Crystal & Space group & Functional & Average volume of yttrium atoms by Bader partitioning [Å³] & Average volume of iron atoms by Bader partitioning [Å³] & Average volume of platinum atoms by Bader partitioning [Å³] & Average volume of silicon atoms by Bader partitioning [Å³] \\
\hline
Y2FePt4Si3 & No. 115 & r2SCAN meta-GGA & 14.8 & 11.7 & 23.8 & 12.0 \\